Simulation summary

With r2SCAN+rVV10, we obtain for triclinic CaC2O4·3H2O in P-1 an rms displacement of C along the a axis at 298 K of 0.123 Å, a C rms displacement from equilibrium along b, ⟨u_b²⟩^(1/2), at 298 K of 0.110 Å, a root-mean-square displacement of carbon along the c axis at 298 K of 0.105 Å, an rms displacement of O along the a axis at 298 K of 0.161 Å, an O rms displacement from equilibrium along b, ⟨u_b²⟩^(1/2), at 298 K of 0.138 Å and a root-mean-square displacement of oxygen along the c axis at 298 K of 0.132 Å.
Calculations on triclinic Y2CuS2O14Te2 in P-1 with r2SCAN meta-GGA yield an rms displacement of Te along the a axis at 298 K of 0.072 Å, a Te rms displacement from equilibrium along b, ⟨u_b²⟩^(1/2), at 298 K of 0.083 Å, a root-mean-square displacement of tellurium along the c axis at 298 K of 0.080 Å, an rms displacement of S along the a axis at 298 K of 0.085 Å, a S rms displacement from equilibrium along b, ⟨u_b²⟩^(1/2), at 298 K of 0.079 Å and a root-mean-square displacement of sulfur along the c axis at 298 K of 0.080 Å.